First-principles data

Compound, Space group, Theory, E_form [eV per atom]
cubic Sn4Mn, "Im-3m, #229", MACE-MPA-0 (machine-learned potential), 0.1
tetragonal Ag2IrTi, "P4/mmm, #123", GGA-PBEsol, -0.1